Task: estimate the HISS result for the (110) surface plane of Ti3FeRh2 in P4/mmm (8.2 Å thin film) (remark: doubtful: it includes the strain energy of another functional's geometry).
Answer: γ_surf 2.62 J/m2